HSE06 run on c-In₂O₃, N dopant on an O site neighboring a Mo dopant on an In site (N_O–Mo_In), charge +1, spin 1/2, on the In site with 6 O at a mean 2.19 Å, about C1 symmetry, nucleus: In with 6 O at 2.12 to 2.27 Å, 3.4 Å from the atom with the most spin finished: quadrupole coupling eQVzz/h of ¹¹⁵In = 104 MHz, field-gradient asymmetry η = 0.87, net spin on the atom (in its Voronoi cell) = 0.009 electrons, net s spin on the atom (in its PAW sphere) = 0.007 electrons, net p spin on the atom (in its PAW sphere) = 0.004 electrons